Computed values

LDA predicts that TiGeSi2N4O2 (space group P1) (remark: doubtful) has a harmonic mean of the directional hole effective masses of 2.645 mₑ.
r²SCAN predicts that Ag3AsS3 (space group C2/c) (-2% uniaxial strain along [001]) has a harmonic mean of the directional hole effective masses of 1.341 mₑ, an elastic strain energy of 0.791 meV atom⁻¹ and a uniaxial stress (tension positive) of -0.555 GPa.
PBEsol predicts that Ga₃P₂N (space group #36) (uniaxial [001] strain of +0.8%) has a harmonic mean of the directional hole effective masses of 0.493 mₑ, an elastic strain energy of 0.707 meV atom⁻¹ and a uniaxial stress (tension positive) of 1.745 GPa.
PBE+D3(BJ) gives In3GaSe3S (space group P3m1) (+0.8% uniaxial strain along [11-20]) a harmonic mean of the directional hole effective masses of 0.131 mₑ, an elastic strain energy of 0.335 meV atom⁻¹ and a uniaxial stress (tension positive) of 0.500 GPa.
PBE gives B₂PN (space group #115) a harmonic mean of the directional hole effective masses of 0.279 mₑ, a VRH shear modulus G of 209.4 GPa, a Young's modulus (Voigt–Reuss–Hill average) of 477.1 GPa, an elastic stiffness constant C11 of 496.5 GPa and an elastic stiffness constant C12 of 36.23 GPa.
r²SCAN predicts that kyanite (Al₂SiO₅) (uniaxial [001] strain of +3%) has a harmonic mean of the directional hole effective masses of 2.382 mₑ and a uniaxial stress (tension positive) of 9.246 GPa.
PBEsol+U+D3(BJ) predicts that the lithium copper oxide Li₃Cu₅O₄ (space group #5) (lattice parameters set to In₃Cu₅O₄ values) (remark: doubtful: a control may not isolate what it is meant to, or may not be quite as described) has a harmonic mean of the directional hole effective masses of 2.293 mₑ.
PBEsol predicts that In2Ga3AlN6 (space group Cm) (+3% biaxial strain in the (001) plane, other dimensions held) has a harmonic mean of the directional hole effective masses of 0.290 mₑ, an elastic strain energy of 24.78 meV atom⁻¹ and an average in-plane stress (tensile positive) of 10.11 GPa.